Calculated properties

| formula | space group | functional | remark | mixing enthalpy with respect to Cmmm Pb$_4$SeTe$_3$ and Cmmm Pb$_4$SeS$_3$ [meV atom⁻¹] |
|---|---|---|---|---|
| Pb4SeTe2S | Cmmm | GGA-PBEsol | doubtful: the cell and its end members may not have kept one structure | 49.93 |